DFT results

compound & space group & system & functional & remark & result \\
\hline
Zn4HgSeS2Te2 & R3m & - & r2SCAN+SOC & doubtful: it includes the strain energy of another functional's geometry & HgZn4Se3Te2–HgZn4S3Te2 mixing energy (R3m endmembers as reference) 4.057 meV/atom \\
Mo3VN4 & P-3m1 & fluorine-for-nitrogen substitution (F_N) (next to 6 Mo), 6.25% F doping, -1% biaxial strain in the (0001) plane & PBEsol & - & electronic density of states near the Fermi level (within about 0.4 eV) 0.455 states/eV per atom \\
Al3ScN4(010) surface & Cm & d_slab = 8.1 Å & LDA & - & E_vac − E_CBM 2.70 eV \\
Sc5Lu3Te & P-62m & - & WC & - & electronic density of states near the Fermi level (within about 0.4 eV) 1.221 states/eV per atom \\